[HSE06] Co2NiCu in I-4m2, (100) surface, 3.5 Å film: density of states within about 0.2 eV of the Fermi level = 0.160 states/eV per atom, spin polarisation near the Fermi level = 36.85 %, largest spin moment on one atom = 2.122 μB
[PBEsol] MgRh2NiN in P4/mmm, Ga substituting for Ni, 1 in 6: substitution energy = 0.27 eV
[r2SCAN] tetragonal GaAgSe2 in P-4m2, No. 115: lattice constant a = 3.953 Å, lattice constant c = 6.347 Å
[PBEsol] (101)-oriented tetragonal GaPd2Y2 surface in P4/mbm, No. 127, 11.5 Å film: density of states within about 0.2 eV of the Fermi level = 0.629 states/eV per atom
[LDA] (110)-oriented cubic SnPo surface in F-43m, No. 216, 12.7 Å film: ionization potential = 4.75 eV
[r2SCAN] (110)-oriented orthorhombic KO surface in Cmce, No. 64, 4.8 Å film: ionization potential = 2.29 eV
[HISS] tetragonal Al2Ga2Eu in I4/mmm, No. 139: density of states within about 0.4 eV of the Fermi level = 0.250 states/eV per atom, spin polarisation near the Fermi level = 15.75 %, largest spin moment on one atom = 6.990 μB
[LDA+U] monoclinic CsH4MnO2F4 in C2/c, No. 15, neutral vacancy on the fluorine sublattice (V_F) (site 2 of 2), 24-atom cell: calculated widest gap near the Fermi level = 1.896 eV, calculated gap between filled and empty levels = 0.664 eV
[PET-OMat-S (machine-learned potential)] MgAgCl3 in P-31m: shear modulus (Hill average) = 7.48 GPa, Young's modulus (Hill average) = 19.32 GPa, elastic constant C11 = 52.83 GPa, elastic constant C12 = 24.43 GPa, elastic constant C13 = 2.18 GPa, elastic constant C33 = 14.24 GPa
[PET-OMat-S (machine-learned potential)] tetragonal ordered Mg2In2.5Ga0.5 in P4/mmm, No. 123: elastic constant C44 = 2.36 GPa, Poisson's ratio (Hill average) = 0.439, longitudinal speed of sound in a polycrystal = 2.905 km/s, transverse speed of sound in a polycrystal = 0.955 km/s, elastic Debye temperature = 113.0 K
[HSE06] (10-10)-oriented hexagonal HfSc2B6 surface in P6/mmm, No. 191, 18.8 Å film: calculated band gap = 0.00 eV
[PBEsol+DMFT] CrGeO4 in I41md: largest lasting moment of a d shell in the paramagnet = 1.992 μB, largest instantaneous moment of a d shell = 2.357 μB